Computed values

At the ωB97X-D3(BJ) level, gaseous CF3CN⁻ (doublet, anion of: trifluoroacetonitrile) shows a zero-point energy EZP of 0.546 eV, a lowest harmonic vibrational wavenumber of 75 cm^-1 and an ω_max (harmonic) of 1848 cm^-1.

According to ωB97X-D3(BJ), gaseous TeCl(SH)⁻ (doublet, anion of: chloro(sulfanyl)tellurium) has a zero-point energy EZP of 0.256 eV.

At the ωB97X-D3(BJ) level, gaseous Ru(NMe2)3⁻ (singlet, anion of: tris(dimethylamido)ruthenium) shows a zero-point energy EZP of 6.608 eV.

According to ωB97X-D3(BJ), gaseous TeCl2⁺ (doublet, cation of: tellurium dichloride) has a zero-point energy EZP of 0.066 eV.

According to ωB97X-D3(BJ), gaseous BiBr3⁻ (doublet, anion of: bismuth tribromide) has a zero-point energy EZP of 0.037 eV.

According to ωB97X-D3(BJ), gaseous Re(O)H (name: hydridooxorhenium) (remark: a ground state's spin is unsure) has a zero-point energy EZP of 0.235 eV.

According to ωB97X-D3(BJ), gaseous WO2Me2⁺ (doublet, cation of: dimethyldioxotungsten) has a zero-point energy EZP of 2.039 eV.

According to ωB97X-D3(BJ), gaseous InHF⁺ (singlet, cation of: fluorohydridoindium) has a zero-point energy EZP of 0.232 eV.

At the ωB97X-D3(BJ) level, gaseous SiCl2(AsH3)⁻ (doublet, in loosely held pieces, anion of: (arsine)dichlorosilicon) shows a zero-point energy EZP of 0.702 eV, a lowest harmonic vibrational wavenumber of 34 cm^-1 and an ω_max (harmonic) of 2298 cm^-1.

According to ωB97X-D3(BJ), gaseous Ir(CO)(PH3) (name: carbonyl(phosphine)iridium) has a zero-point energy EZP of 0.974 eV, a lowest harmonic vibrational wavenumber of 5 cm^-1 and an ω_max (harmonic) of 2501 cm^-1.

According to ωB97X-D3(BJ), gaseous Al(OMe) (name: methoxoaluminium) has a zero-point energy EZP of 1.133 eV, a lowest harmonic vibrational wavenumber of 104 cm^-1 and an ω_max (harmonic) of 3102 cm^-1.

According to ωB97X-D3(BJ), gaseous Nb(NtBu)H⁺ (doublet, cation of: (tert-butylimido)hydridoniobium) has a zero-point energy EZP of 3.620 eV.

At the ωB97X-D3(BJ) level, gaseous RuCp(allyl)⁺ (doublet, cation of: (allyl)(cyclopentadienyl)ruthenium) shows a zero-point energy EZP of 4.306 eV.

At the ωB97X-D3(BJ) level, gaseous Ti(vinyl)Cl3⁻ (doublet, anion of: trichloro(vinyl)titanium) shows a zero-point energy EZP of 1.204 eV.

According to ωB97X-D3(BJ), gaseous RuI2(CO)2⁺ (doublet, cation of: dicarbonyldiiodoruthenium) has a zero-point energy EZP of 0.511 eV, a lowest harmonic vibrational wavenumber of 59 cm^-1 and an ω_max (harmonic) of 2262 cm^-1.

According to ωB97X-D3(BJ), gaseous Ta(OEt)5⁺ (doublet, cation of: pentaethoxotantalum) has a zero-point energy EZP of 9.567 eV.

At the ωB97X-D3(BJ) level, gaseous CrOF4 (name: tetrafluorooxochromium) shows a zero-point energy EZP of 0.391 eV, a lowest harmonic vibrational wavenumber of 111 cm^-1 and an ω_max (harmonic) of 1238 cm^-1.

At the ωB97X-D3(BJ) level, gaseous InCl2(NHtBu) (name: (tert-butylamido)dichloroindium) shows a zero-point energy EZP of 3.831 eV.

At the ωB97X-D3(BJ) level, gaseous CHBr2 (name: dibromomethyl radical) shows a zero-point energy EZP of 0.401 eV.

According to ωB97X-D3(BJ), gaseous Fe(allyl)⁻ (quintet, anion of: (allyl)iron) has a zero-point energy EZP of 1.835 eV.

According to ωB97X-D3(BJ), gaseous SiCpMe2⁻ (singlet, anion of: (cyclopentadienyl)dimethylsilicon) has a zero-point energy EZP of 4.243 eV.

According to ωB97X-D3(BJ), gaseous TiF(NH3) (name: amminefluorotitanium) (remark: a ground state's spin is unsure) has a zero-point energy EZP of 1.055 eV, a lowest harmonic vibrational wavenumber of 75 cm^-1 and an ω_max (harmonic) of 3574 cm^-1.

At the ωB97X-D3(BJ) level, gaseous GeMe3(OiPr)⁺ (doublet, cation of: isopropoxytrimethylgermane) shows a zero-point energy EZP of 5.657 eV.

According to ωB97X-D3(BJ), gaseous EtCpH (name: 1-ethylcyclopentadiene) has a zero-point energy EZP of 4.099 eV.